First-principles data

Crystal	Symmetry	Functional	Closest Rh–Ge contact distance [angstrom]	Closest Sm–Rh contact distance [angstrom]
orthorhombic SmRhGe	Pnma, orthorhombic	DFT (r2SCAN)	2.54	3.00